crystal	symmetry	system	functional	remark	ω_max(Γ) [cm-1]
Ca4 Hg1 Se5	No. 166	-	MACE-MPA-0 (machine-learned potential)	without LO-TO splitting	249
Hg1 In4 Sb4 Te1	No. 160	-	MACE-MPA-0 (machine-learned potential)	without LO-TO splitting	172
Al1 Ba2 P1 Si1	No. 11	-	PBEsol	without LO-TO splitting	451
Au5 La1	No. 216	-	PBEsol	without LO-TO splitting	216
Ag1 Co2 Sb1 Te4	No. 121	-	SevenNet-l3i5 (machine-learned potential)	without LO-TO splitting	202
As2 Ba6 K3 O3 Sb1	No. 12	-	MACE-MPA-0 (machine-learned potential)	without LO-TO splitting	325
Li1 Ni3	No. 25	-	PET-OMat-S (machine-learned potential)	without LO-TO splitting	474
Ba3Sn2GeF18	R32	-	PET-MAD-S 1.6 (machine-learned potential)	without LO-TO splitting	623
Np	No. 129	+3% (001) biaxial strain	PBEsol	without LO-TO splitting	128
Nb3 Ru4 Sn1	No. 166	-	PBEsol	without LO-TO splitting	212
Fe1 Nb1 O6 Sr2	No. 12	-	PBEsol	not the ground state; without LO-TO splitting	771
In2AlP2As	I4/mmm	-	PET-OMAD-S (machine-learned potential)	without LO-TO splitting	240
NiAuAg3In	P-6m2	-	PET-OMat-S (machine-learned potential)	without LO-TO splitting	171
Fe1 O6 Sb2	No. 162	-	PET-OMat-S (machine-learned potential)	without LO-TO splitting	623
Cr1 Zr8	No. 139	-	PBEsol	without LO-TO splitting	199
Fe2 Ni3 V1	No. 123	-	MACE-MPA-0 (machine-learned potential)	without LO-TO splitting	281